B-tantala, Ti_i, Δμi = 0 for all elements, relative to the elemental phases by rev-vdW-DF2 with HSE06 band edges (remark: a lower state may be missing; not checked against measurements) -> defect formation energy E^f for a mid-gap Fermi level -5.78 eV, favored charge state for the Fermi level at the gap center 4 e
gas-phase reaction TeH(vinyl) → Te + C2H4 by ωB97M(2)//PBE0-D3(BJ) (remark: not checked against measurements; the products need a change of spin) -> one-step activation enthalpy at 298 K 132.7 kJ mol⁻¹
HZO (HfZrO4) (space group Pc), C_O–F_O complex, polar orthorhombic phase, Hf and Zr in alternate (001) planes, charge -3, on the O site with 2 Hf at 2.12 to 2.24 Å and 2 Zr at 2.15 to 2.26 Å and the O site with 2 Hf at 2.04 to 2.13 Å and 1 Zr at 2.17 Å, atom: C with 2 Hf at 2.10 to 2.11 Å, 2 Zr at 2.11 to 2.13 Å and 3 O at 2.66 to 2.72 Å, part of the defect by r2SCAN -> ground-state partial charge on carbon from Bader analysis -1.82 e
Mo(110), with half a layer of O in threefold hollows (2×1), O atom (in C5O5W; bonded to C; O-C 1.15 Å; one of 3 alike) of reacted W(CO)6 (split into C5O5W (on Mo and O) and CO (on Mo)), coverage 0.89 per nm² by r2SCAN+rVV10 (remark: other products may be lower) -> vertical distance above the highest heavy atom of the adsorbate-free surface 1.8 Å
vacuum-separated HfO2 (110) slab containing 8 cation planes and constructed from the non-centrosymmetric orthorhombic structure (space group Pca2_1), polar axis: c, adsorbate: O as peroxide, atoms added per face per cell: 3, cell area: 36 Å² by one-shot HSE06 on r2SCAN+rVV10 orbitals and geometries (remark: not checked against measurements; the k-mesh can miss a band edge) -> IE (higher-E_vac face) 8.05 eV, ionization energy of the surface with the lower vacuum level 7.60 eV, electron affinity referenced to the higher of the slab's two vacuum levels 3.60 eV, χ (surface with lower E_vac) 3.15 eV, calculated Eg (counting any surface states) 4.45 eV
gas-phase reaction Hf(iPr)Cl3 → HfHCl3 + propene by r2SCAN-D4//PBE0-D3(BJ) (remark: not checked against measurements) -> ΔH(298 K) of reaction 129.7 kJ mol⁻¹
t-phase ZrO2 (space group P42/nmc) with 6.25 cation% Ce, lattice-matched to the polar phase's (111) plane under -1% biaxial strain, own minimum-energy orientation, cation disorder from a single Zr30Ce2O64 SQS by r2SCAN+rVV10 -> effective coordination number of Ce 7.6, average bond length lav of Ce 2.290 Å, effective coordination number of Zr 6.7, average bond length lav of Zr 2.156 Å, effective coordination number of O 3.4, average bond length lav of O 2.163 Å
interstitial F in amorphous In-Ga oxide (In:Ga = 1:1), mean over sites, Fermi level at the conduction band minimum, against ½F2 by HSE06 (remark: a learned potential made the glass; not checked against measurements) -> formation energy in charge state -1 -2.98 eV
amorphous InGaZnO4, In atom (bonded to 5 O; 3.76 Å from the defect) at an O vacancy (charge +2; the missing O was bonded to 1 In, 1 Ga and 1 Zn; nearest metals In at 1.7 Å, Zn at 2.1 Å, Zn at 3.0 Å, Ga at 3.1 Å and Ga at 3.4 Å) by LAK on r2SCAN geometries (remark: such values missed their lab check, which had only other elements; a learned potential made the glass; includes a lasting rearrangement of the glass) -> ¹¹⁵In quadrupole coupling C_Q (eQV_zz/h) 196 MHz
CH2CH2OH/Co(0001) by optB88-vdW//rev-vdW-DF2 (remark: the same calculation in rev-vdW-DF2 missed its lab check) -> ΔEf (vs. CH4(g), H2O(g), H2(g)) 1.68 eV
bare Ir(111), MoOCl4 adsorbed, 1.02 nm² cell by r2SCAN+rVV10 (remark: a lower, reacted state exists; the adsorbed molecule has a nearly broken bond) -> molecular ΔE_ads (negative for binding) -3.45 eV
gaseous MoBr, name: molybdenum monobromide by ωB97M-V without VV10//ωB97X-D3(BJ) (remark: not checked against measurements) -> mean static electronic polarisability 11.2 Å³
single Pt atom on freestanding 1T-HfSe2 monolayer with two Se vacancies at nearest sites on opposite faces by rev-vdW-DF2 on r2SCAN+rVV10 geometries (remark: the same calculation in r2SCAN+rVV10 missed its lab check; the empty opening is metastable) -> adsorption energy at the most stable site, relative to the isolated atom (positive = bound) 7.53 eV, energy relative to an adatom on the pristine sheet at its deepest site -2.83 eV
2×1 reconstruction of Ge(100) with one H at each end of every dimer, ordered monolayer of the alkyne C20H38 (Ge-H* + R-C≡CH → Ge-CH=CHR*, R = octadecyl), areal density 3.13 nm⁻², 1-molecule supercell by rev-vdW-DF2 (remark: this kind of calculation missed its lab check; such tilts were far too large) -> polar angle of the tail axis measured from the substrate normal 58 degrees
gaseous Ga(SiMe3)Cl2, name: dichloro(trimethylsilyl)gallium by r2SCAN-D4//ωB97X-D3(BJ) (remark: not checked against measurements) -> IE_v 9.25 eV, first adiabatic ionization energy 8.58 eV, vertical electron affinity 0.37 eV, adiabatic electron affinity (AEA) 1.27 eV, anion vertical electron detachment energy (VEDE) 2.24 eV
a-InGaZnO (In:Ga:Zn = 1:1:2), O atom (bonded to 1 In, 1 Ga and 2 Zn; 3.10 Å from the defect) at an O vacancy holding one H (charge -1; as H on metal; the missing O was bonded to 1 Ga and 2 Zn; nearest metals Zn at 1.6 Å, Zn at 1.9 Å, Ga at 2.0 Å, Zn at 2.9 Å and Ga at 3.3 Å) by r2SCAN (remark: such values missed their lab check; a learned potential made the glass; it may ionize in a larger cell; metals trap two of the electrons, and in HSE06 such forms are almost never as stable as charge +1) -> ¹⁷O C_Q 3.17 MHz, asymmetry ηQ of the quadrupole coupling tensor 0.73
alpha-quartz silica, Ge_Si–O_i complex, q = 0, point group C1 by RPBE at r2SCAN's lattice -> O-O bond distance at the defect site 1.494 Å
a-InGaZnO (In:Ga:Zn = 2:1:2), Zn atom (neighbours O at 1.89, 1.91, 1.94 and 2.01 Å; nearest metal Ga at 2.86 Å; 3.48 Å from the defect) at an O vacancy (charge +2; the missing O was bonded to 1 In and 3 Zn; nearest metals Zn at 1.8 Å, Zn at 2.7 Å, In at 3.1 Å, Zn at 3.5 Å and Ga at 3.6 Å) by HSE06 ΔSCF on r2SCAN geometries (remark: not checked against measurements; a learned potential made the glass; includes a lasting rearrangement of the glass; without the cell's charged background, about 0.2 eV higher per unit of positive charge) -> ΔBE(Zn 2p) relative to the Zn mean in the defect-free film -0.96 eV
bare, unpassivated (0001) surface of the α polymorph of Al2O3, Cl atom (bonded to Al of the surface) of reacted Cl2 (split into Cl (on O) and Cl (on Al)), adsorbate coverage of 0.73 per nm² by PBEsol ΔSCF on r2SCAN+rVV10 geometries (remark: its lab check passed, but had no case like this; other products may be lower) -> Cl 2p3/2 XPS binding energy referred to the vacuum level of the surface before adsorption and calibrated to a single measured peak 202.86 eV
the 180° domain wall on (11-20) in wurtzite Al0.833Y0.167N, the armchair inversion boundary, one random arrangement of 240 sites by r2SCAN on r2SCAN+rVV10 geometries (remark: not checked against measurements) -> DW energy 236 mJ/m², mean energy barrier for one-step propagation of a planar domain wall 243 mJ/m²
cleavage of hydrogen from surface-bound (CH3)3CNH, with (CH3)3CN and H both staying adsorbed, on tetragonal WSi2(112) terminated by silicon by r2SCAN+rVV10//rev-vdW-DF2 (remark: not checked against measurements) -> reaction energy with each species adsorbed separately -0.17 eV
the gas-phase dissociation PdI⁻ → Pd⁻ + I by ωB97M-V//ωB97X-D3(BJ) (remark: not checked against measurements; includes a large, rough spin-orbit shift) -> ΔE of dissociation at 0 K 3.87 eV
the gas-phase dissociative ionization e⁻ + BH2(tBu) → BH2 + tBu⁺ + 2 e⁻ by B2GP-PLYP-D3(BJ)//ωB97X-D3(BJ) (remark: not checked against measurements) -> thermochemical threshold at 0 K 10.68 eV
Si0.5Ge0.5(100)-(2×1), with one Cl on each dimer atom, etch step (*Si)SiCl3 → *SiCl + SiCl2(g) (SiCl2 leaving; once the site has reacted with 2 Cl2), cell area 1.22 nm² by HSE06-D3(BJ)//r2SCAN+rVV10 (remark: r2SCAN+rVV10 missed its lab check on barriers; a better way to the gas may need less; includes the strain of a crowded layer; one random arrangement of the alloy) -> overall activation barrier including product desorption (maximum energy increase from any state to a subsequent one) 1.06 eV